At the r2SCAN0+SOC level, AgTaF6 (P4_2/mcm, #132) shows a computed smallest direct gap of 6.579 eV.

According to HSE06, 9R-BaSiO3 (+1.5% biaxial strain in the (0001) plane) has a volume of 12.1 Å³ per atom.

According to r²SCAN, Zr3Ru2Pt (P4/mmm, #123) (+3% biaxial strain in the (001) plane) (remark: doubtful) has an energy relative to the unstrained cell of 17.05 meV/atom and a mean in-plane stress, positive in tension of 3.534 GPa.

At the HSE06 level, CsBrF2 (R-3m, #166) shows a formation energy of -1.84 eV per atom.

At the r²SCAN level, Ba2TlNbO6 (R-3, #148) (+0.8% uniaxial strain along [0001]) (remark: doubtful) shows a hole mass (harmonic mean over directions) of 0.733 m_e.

According to MACE-MPA-0 (machine-learned potential), Co3RuNi4 (P4/mmm) has a bulk modulus of 233 GPa.

At the r²SCAN level, ordered In0.2Sc0.8N (I4/m, #87) shows a volume of 11.7 Å³ per atom.

At the RPA@r2SCAN level, LiNbPtZn (F-43m, #216) shows a formation energy of -0.48 eV per atom.